Simulation summary

(101) surface of α-cristobalite SiO$_2$ with an areal chlorine density of 4.9 nm⁻², reaction Cl* + Hf(NEtMe)4 → NEtMe* + HfCl(NEtMe)3 (Hf(NEtMe)4 = tetrakis(ethylmethylamido)hafnium), 1.63 nm² cell by ωB97M-V//r2SCAN+rVV10 (remark: r2SCAN+rVV10 missed its lab check on barriers; a lower path may exist) => activation energy from the adsorbed state 0.84 eV, apparent barrier (transition state vs. separated reactants) 0.04 eV
pristine TiN(100), reaction 2 CH3SO3* → C2H6SO3* + SO3* at a full inhibitor layer of methanesulfonic acid (bound by MeSO3H → CH3SO3* + ½ H2; 5.6 per nm²), 1.78 nm² cell by r2SCAN+rVV10 (remark: this method missed its lab check on layers' densities and losses) => barrier height 3.00 eV
clean Ru(0001), reaction Ir(acac)3 → C15H20IrO6* + H* (by C-H scission; Ir(acac)3 = tris(acetylacetonato)iridium), 1.57 nm² cell by optB88-vdW//r2SCAN+rVV10 (remark: r2SCAN+rVV10 missed its lab check on barriers; crowded by its periodic images; the adsorbed molecule has a nearly broken bond) => activation energy from the adsorbed state 1.04 eV
aminated (001) facet of monoclinic HfO$_2$ with bridge sites occupied by NH$_2$ at 3.8 groups/nm² and OH at 3.8 groups/nm², reaction Hf(NMe2)4 → HfC8H24N4(H)* (in which the surface's O-H bond parts, with what it took from the surface in brackets; Hf(NMe2)4 = tetrakis(dimethylamido)hafnium), 1.06 nm² cell by optB88-vdW//r2SCAN+rVV10 (remark: r2SCAN+rVV10 missed its lab check on barriers; crowded by its periodic images; the slab has a lower form) => activation energy from the adsorbed state 0.26 eV, apparent barrier (transition state vs. separated reactants) -1.11 eV
Si(110):H with one Si–H bond per top-layer atom, reaction Si-H* + Hf(NEtMe)4 → Si-Hf(NEtMe)3* + HNEtMe (Hf(NEtMe)4 = tetrakis(ethylmethylamido)hafnium), 1.25 nm² cell by ωB97M-V//r2SCAN+rVV10 (remark: r2SCAN+rVV10 missed its lab check on barriers; a higher saddle may lie on the way; crowded by its periodic images) => activation energy from the adsorbed state 0.95 eV
amorphous Si3N4 with 4.3 NH2 and 4.3 NH per nm², reaction N-H* + Ir(MeCp)(chd) → N-Ir(chd)* + MeCpH (Ir(MeCp)(chd) = (1,3-cyclohexadiene)(methylcyclopentadienyl)iridium), 1.16 nm² cell by rev-vdW-DF2//r2SCAN+rVV10 (remark: r2SCAN+rVV10 missed its lab check on barriers; a higher saddle may lie on the way; its edge-sharing tetrahedra may be unusually reactive; one patch of a glass that a learned potential made; the slab has a lower form) => activation energy from the adsorbed state 1.76 eV, apparent barrier (transition state vs. separated reactants) 0.94 eV
Si$_{0.5}$Ge$_{0.5}$(100)-(2×1) slab with one H adsorbed on each atom of the surface dimers, reaction Si-H* + MoCl5 → Si-MoCl4* + HCl, 1.22 nm² cell by HSE06-D3(BJ)//r2SCAN+rVV10 (remark: r2SCAN+rVV10 missed its lab check on barriers; one random arrangement of the alloy) => activation energy from the adsorbed state 0.64 eV, apparent barrier (transition state vs. separated reactants) -0.44 eV
bare W(110), reaction C8H17S* → C8H16 + SH* at a full inhibitor layer of 1-octanethiol (bound by OctSH → C8H17S* + ½ H2; 6.1 per nm²), 1.48 nm² cell by optB88-vdW//r2SCAN+rVV10 (remark: r2SCAN+rVV10 missed its lab check on layers' densities and losses; a higher saddle may lie on the way; the saddle may be that of another motion) => barrier height 2.18 eV
clean Cu(111), reaction C4H7O2* → C3H7* + CO2 at a full inhibitor layer of butanoic acid (bound by nPrCOOH → C4H7O2* + ½ H2; 6.1 per nm²), 1.48 nm² cell by rev-vdW-DF2//r2SCAN+rVV10 (remark: r2SCAN+rVV10 missed its lab check on layers' densities and losses) => barrier height 2.75 eV, energy change of reaction, with the gaseous product released from the surface 1.92 eV